DFT results

When calcium- and tantalum-codoped wurtzite GaN, with 33.3% and 16.7% of cation sites occupied, respectively (stress-free, one quasi-random Ga24Ca16Ta8N48 cell, single domain) is calculated with r2SCAN+rVV10 (remark: this method missed its lab check; uncertain, as one strain is very soft; functionals disagree widely), the piezoelectric coefficient d33 is 25.9 pm/V.